DFT results

## Al-terminated NiAl(100) with subsurface interstitial Cl, Cl: 1.5 at./nm², strongest-binding site 2.15–4.3 Å deep
rev-vdW-DF2 results
remark: this method missed its lab check on pure metals; a host atom moved far off its site; metastable, as a structure with a displaced host atom lies over 1 eV lower
E_rel with respect to Cl_ads: 7.15 eV